DFT results

Q: What does HSE06 give for AgF4Pt (I4/mcm)?
A: The calculated smallest direct gap is 1.48 eV.

Q: What does r²SCAN+rVV10 give for Pr5C2Br9 (P21/c) (remark: 4f levels left out)?
A: The calculated smallest direct gap is 1.71 eV.

Q: What does r²SCAN+rVV10 give for Ca3Ce2P6Th (C2/m)?
A: The calculated smallest direct gap is 0.90 eV and the calculated band gap including spin-orbit coupling is 0.78 eV.

Q: What does HSE06 give for I2Se2TiV (Imm2)?
A: The calculated smallest direct gap is 1.53 eV.